Within optB88-vdW//rev-vdW-DF2, Ta((CH3)3CN)(N(CH3)2)2 adsorbed on Al-terminated Al3Ta(110) (remark: the same calculation in rev-vdW-DF2 missed its lab check) is found to have a formation energy referenced to solid Ta and gas-phase CH$_{4}$, NH$_{3}$ and H$_{2}$ of 3.53 eV.